DFT results

Ti-Nb-Co compound Ti3Nb3Co7 (R3m), neutral Co vacancy (VCo) (site 3 of 3), pure-element reservoirs, 52-atom supercell | r2SCAN (remark: doubtful) | ΔEf: 2.14 eV